Computed values

Compound  Space group  Functional  Result
monoclinic Cs₂NpI₄Cl₂  C2/m, monoclinic  r2SCAN+U  I quadrupolar coupling constant C_Q (absolute value) 300 MHz; highest-frequency I NQR line 87.6 MHz; EFG V_zz (Cl) 4.72 ×10²¹ V/m²; η of the EFG at Cl 0.44; Cl quadrupolar coupling constant C_Q (absolute value) 9.31 MHz; highest-frequency Cl NQR line 4.81 MHz
Bi3O4F  C2/c  r2SCAN  d_NN(Bi–O) 2.09 angstrom; d_NN(Bi–F) 2.52 angstrom
monoclinic Ba₂PtGa  P2₁/m, monoclinic  r2SCAN  density of states at the Fermi level with spin-orbit coupling 0.85 per eV per atom
Sr3Mg4Sn4  Immm  r2SCAN  absorption cross section per unit volume of a small sphere in water from 400 to 700 nm 8.6 μm²/μm³; absorption cross section per unit volume of a small sphere in water from 700 to 1350 nm 1.4 μm²/μm³